First-principles data

The reaction Si-N + H2 → Si-H + H-N of one molecule with one Si-N bond in amorphous SiCN:H with a hydrogen content of 39 at.% (simulation cell Si36N22C28H54) (at one 1.77 Å bond picked for a low product, with the attacked Si bonded to 1 H, 1 N and 2 C, and the leaving N to 1 H and 2 Si at angles of 114° and 121° to the bond, at the transition state) was studied in r2SCAN+rVV10 (remark: the glass is a bond-switching model), where its Bader charge on the attacked Si atom equals 2.74 e, its Bader charge of the leaving nitrogen equals -1.79 e, its AIM charge on the attacking hydrogen atom from the reactant molecule equals -0.58 e and its Bader charge of the transferred hydrogen equals 0.42 e.
Within r2SCAN+rVV10, the reaction Si-CH3 + H2O → Si-OH + CH4 of one molecule with one Si-CH3 bond in amorphous porous organosilicate (SiCOH) with a 2:3 molar ratio of methyl groups to silicon (Si27C18O45H54 structural model) (transition structure for one typical scissile bond (originally 1.84 Å), attack at Si bearing 3 O and 1 C, leaving-group C attached to 3 H and 1 Si at 111°, 111° and 111° to the intact bond) (remark: the glass is a bond-switching model) is found to have a Bader charge on the attacked Si atom of 3.20 e, a Bader charge of the leaving carbon of -0.67 e, a Bader effective charge of the O atom originating from the molecule of -1.36 e and a Bader charge of the transferred hydrogen of 0.47 e.